Crystal & Space group & Theory & Remark & Result \\
\hline
Ti2Ni3Ir3 & Pmmm & r2SCAN+rVV10 & - & elongation of the Wulff polyhedron 1.03; ECS flatness 1.01; ⟨γ⟩_Wulff 3.091 J m-2; nanoparticle formation energy (size 5 nm) -0.310 eV per atom; ECS sphericity 0.95 \\
Y$_{12}$Ni$_6$Pb & Im-3 & r2SCAN+rVV10 & - & elongation of the Wulff polyhedron 1; ECS flatness 1; ⟨γ⟩_Wulff 1.33 J m-2; nanoparticle formation energy (size 5 nm) -0.115 eV per atom; ECS sphericity 0.98; area fraction of {100} facets in the Wulff shape 8.6 % \\
BaN2Ti & P4/nmm, No. 129 & r²SCAN & - & elongation of the Wulff polyhedron 1; ECS flatness 2.544; dominant facet family's share of the equilibrium crystal shape (ECS) area 57 %; ⟨γ⟩_Wulff 0.75 J m-2; nanoparticle formation energy (size 5 nm) -1.410 eV per atom; ECS sphericity 0.77 \\
Hf$_2$TiN & Immm & r²SCAN & - & elongation of the Wulff polyhedron 1.03; ECS flatness 1.06; dominant facet family's share of the equilibrium crystal shape (ECS) area 48 %; ⟨γ⟩_Wulff 2.09 J m-2; nanoparticle formation energy (size 5 nm) -0.742 eV per atom; ECS sphericity 0.90 \\
monoclinic BaBiO3 & C2/m & r²SCAN & - & elongation of the Wulff polyhedron 1.08; ECS flatness 1.063; dominant facet family's share of the equilibrium crystal shape (ECS) area 19 %; ⟨γ⟩_Wulff 0.65 J m-2; nanoparticle formation energy (size 5 nm) -1.910 eV per atom; ECS sphericity 0.95 \\
Ca$_3$Bi$_2$O & Cmcm & r2SCAN+rVV10 & - & elongation of the Wulff polyhedron 1.08; ECS flatness 1.13; dominant facet family's share of the equilibrium crystal shape (ECS) area 26 %; ⟨γ⟩_Wulff 0.721 J m-2; nanoparticle formation energy (size 5 nm) -1.543 eV per atom; ECS sphericity 0.95 \\
ScZrBi & I4/mmm & r2SCAN+rVV10 & - & elongation of the Wulff polyhedron 1; ECS flatness 1.39; dominant facet family's share of the equilibrium crystal shape (ECS) area 39 %; ⟨γ⟩_Wulff 1.196 J m-2; nanoparticle formation energy (size 5 nm) -0.360 eV per atom; ECS sphericity 0.91 \\
FeCo$_4$Al & C2/m & r²SCAN & - & elongation of the Wulff polyhedron 1.02; ECS flatness 1.01; ⟨γ⟩_Wulff 2.41 J m-2; nanoparticle formation energy (size 5 nm) 0.015 eV per atom; ECS sphericity 0.94 \\
La$_4$AsS$_3$ & I4/mmm & r2SCAN+rVV10 & - & elongation of the Wulff polyhedron 1; ECS flatness 1; ⟨γ⟩_Wulff 0.81 J m-2; nanoparticle formation energy (size 5 nm) -2.121 eV per atom; area fraction of {001} facets in the Wulff shape 33.2 % \\
Ba$_2$LaNbO$_6$ & C2/m & r²SCAN & - & elongation of the Wulff polyhedron 1.02; ECS flatness 1.12; dominant facet family's share of the equilibrium crystal shape (ECS) area 32 %; ⟨γ⟩_Wulff 0.898 J m-2; nanoparticle formation energy (size 5 nm) -3.177 eV per atom; ECS sphericity 0.92 \\
rubidium magnesium phosphate (RbMgPO$_4$) & Pnma & r²SCAN & - & elongation of the Wulff polyhedron 1.09; ECS flatness 1.36; dominant facet family's share of the equilibrium crystal shape (ECS) area 45 %; ⟨γ⟩_Wulff 0.59 J m-2; nanoparticle formation energy (size 5 nm) -2.626 eV per atom; ECS sphericity 0.917 \\
Pd7CdAs2 & I4/mmm & r²SCAN & - & elongation of the Wulff polyhedron 1; ECS flatness 1.13; dominant facet family's share of the equilibrium crystal shape (ECS) area 31 %; ⟨γ⟩_Wulff 1.124 J m-2; nanoparticle formation energy (size 5 nm) -0.245 eV per atom; ECS sphericity 0.95 \\
lithium orthogermanate (Li$_4$GeO$_4$) & Cmcm & r²SCAN & - & elongation of the Wulff polyhedron 1.53; ECS flatness 1.06; dominant facet family's share of the equilibrium crystal shape (ECS) area 58 %; ⟨γ⟩_Wulff 0.74 J m-2; nanoparticle formation energy (size 5 nm) -2.086 eV per atom; ECS sphericity 0.85 \\
Mg$_2$Rh$_3$Sb & P-3m1 & r²SCAN & - & elongation of the Wulff polyhedron 1; ECS flatness 1.012; dominant facet family's share of the equilibrium crystal shape (ECS) area 48 %; ⟨γ⟩_Wulff 1.38 J m-2; nanoparticle formation energy (size 5 nm) -0.466 eV per atom; ECS sphericity 0.92 \\
ZrNi$_3$Si$_2$ & C2/m & r²SCAN & - & elongation of the Wulff polyhedron 1.02; ECS flatness 1.03; dominant facet family's share of the equilibrium crystal shape (ECS) area 35.9 %; ⟨γ⟩_Wulff 2.13 J m-2; nanoparticle formation energy (size 5 nm) -0.548 eV per atom; ECS sphericity 0.94 \\
NaBaNb$_2$O$_6$ & P4/mmm & r²SCAN & with most of the surface rearranged & elongation of the Wulff polyhedron 1; ECS flatness 1.06; dominant facet family's share of the equilibrium crystal shape (ECS) area 34 %; ⟨γ⟩_Wulff 1.16 J m-2; nanoparticle formation energy (size 5 nm) -2.811 eV per atom; ECS sphericity 0.93 \\
Ba$_3$Zr$_2$O$_6$ & I4/mmm & r²SCAN & - & elongation of the Wulff polyhedron 1; ECS flatness 1.568; dominant facet family's share of the equilibrium crystal shape (ECS) area 37 %; ⟨γ⟩_Wulff 0.74 J m-2; nanoparticle formation energy (size 5 nm) -3.056 eV per atom; ECS sphericity 0.88 \\
Cu$_2$GeSeS$_2$ & Imm2 & r2SCAN+rVV10 & - & elongation of the Wulff polyhedron 1.09; ECS flatness 1; dominant facet family's share of the equilibrium crystal shape (ECS) area 25 %; ⟨γ⟩_Wulff 0.581 J m-2; nanoparticle formation energy (size 5 nm) -0.292 eV per atom; ECS sphericity 0.94 \\
Na$_2$InBi$_2$ & C2/m & r2SCAN+rVV10 & - & elongation of the Wulff polyhedron 1.01; ECS flatness 1.83; dominant facet family's share of the equilibrium crystal shape (ECS) area 37 %; ⟨γ⟩_Wulff 0.36 J m-2; nanoparticle formation energy (size 5 nm) -0.221 eV per atom; ECS sphericity 0.88 \\
Ba$_{11}$Bi$_9$O$_{30}$ & P-1 & r²SCAN & - & elongation of the Wulff polyhedron 1.07; ECS flatness 1.034; dominant facet family's share of the equilibrium crystal shape (ECS) area 17 %; ⟨γ⟩_Wulff 0.70 J m-2; nanoparticle formation energy (size 5 nm) -1.945 eV per atom; ECS sphericity 0.94 \\
MgGa$_2$SnAs$_4$ & I-42m & r2SCAN+rVV10 & - & elongation of the Wulff polyhedron 1; ECS flatness 1.011; dominant facet family's share of the equilibrium crystal shape (ECS) area 42 %; ⟨γ⟩_Wulff 0.81 J m-2; nanoparticle formation energy (size 5 nm) -0.238 eV per atom; ECS sphericity 0.94 \\
Zr2NbC3 & Pnma & r²SCAN & - & elongation of the Wulff polyhedron 1; ECS flatness 1; dominant facet family's share of the equilibrium crystal shape (ECS) area 67 %; ⟨γ⟩_Wulff 1.56 J m-2; nanoparticle formation energy (size 5 nm) -0.707 eV per atom; ECS sphericity 0.81 \\
zirconium tin carbide MAX phase & - & r2SCAN+rVV10 & - & elongation of the Wulff polyhedron 1.21; ECS flatness 1; dominant facet family's share of the equilibrium crystal shape (ECS) area 40 %; ⟨γ⟩_Wulff 2.00 J m-2; nanoparticle formation energy (size 5 nm) -0.630 eV per atom; ECS sphericity 0.94 \\
LiBa$_2$Zn$_{16}$ & R3m & r2SCAN+rVV10 & - & elongation of the Wulff polyhedron 1; ECS flatness 1.042; dominant facet family's share of the equilibrium crystal shape (ECS) area 31 %; ⟨γ⟩_Wulff 0.94 J m-2; nanoparticle formation energy (size 5 nm) -0.037 eV per atom; ECS sphericity 0.96 \\
Zr$_3$TiO$_8$ & I-42m & r2SCAN+rVV10 & - & elongation of the Wulff polyhedron 1; ECS flatness 1.08; dominant facet family's share of the equilibrium crystal shape (ECS) area 35 %; ⟨γ⟩_Wulff 1.64 J m-2; nanoparticle formation energy (size 5 nm) -3.540 eV per atom; ECS sphericity 0.96 \\
SrBi$_2$ & P2$_1$/m & r2SCAN+rVV10 & - & elongation of the Wulff polyhedron 1.06; ECS flatness 1.06; dominant facet family's share of the equilibrium crystal shape (ECS) area 18 %; ⟨γ⟩_Wulff 0.583 J m-2; nanoparticle formation energy (size 5 nm) -0.570 eV per atom; ECS sphericity 0.95 \\
Sc$_4$C$_2$I$_5$ & C2/m & r2SCAN+rVV10 & - & elongation of the Wulff polyhedron 1.62; ECS flatness 1.158; dominant facet family's share of the equilibrium crystal shape (ECS) area 34 %; ⟨γ⟩_Wulff 0.27 J m-2; nanoparticle formation energy (size 5 nm) -1.060 eV per atom; ECS sphericity 0.84 \\
BaSb$_2$P & C2/m & r2SCAN+rVV10 & - & elongation of the Wulff polyhedron 1.11; ECS flatness 1.055; dominant facet family's share of the equilibrium crystal shape (ECS) area 38 %; ⟨γ⟩_Wulff 0.50 J m-2; nanoparticle formation energy (size 5 nm) -0.513 eV per atom; ECS sphericity 0.92 \\
Y$_2$Rh$_3$Sn$_5$ & Cmc2$_1$ & r2SCAN+rVV10 & - & elongation of the Wulff polyhedron 1.09; ECS flatness 1.016; dominant facet family's share of the equilibrium crystal shape (ECS) area 17 %; ⟨γ⟩_Wulff 1.34 J m-2; nanoparticle formation energy (size 5 nm) -0.569 eV per atom; ECS sphericity 0.96 \\
NiMnF6 & R-3 & r2SCAN+U & - & elongation of the Wulff polyhedron 1.01; ECS flatness 1; dominant facet family's share of the equilibrium crystal shape (ECS) area 94 %; ⟨γ⟩_Wulff 0.48 J m-2; nanoparticle formation energy (size 5 nm) -2.413 eV per atom; ECS sphericity 0.829 \\
ScHfSb & P4/nmm & r²SCAN & - & elongation of the Wulff polyhedron 1; ECS flatness 1.5; dominant facet family's share of the equilibrium crystal shape (ECS) area 36 %; ⟨γ⟩_Wulff 1.14 J m-2; nanoparticle formation energy (size 5 nm) -0.538 eV per atom; ECS sphericity 0.89 \\
triclinic tin(II) diphosphate & - & r²SCAN & - & elongation of the Wulff polyhedron 1.436; ECS flatness 1.11; dominant facet family's share of the equilibrium crystal shape (ECS) area 25 %; ⟨γ⟩_Wulff 0.39 J m-2; nanoparticle formation energy (size 5 nm) -2.010 eV per atom; ECS sphericity 0.89 \\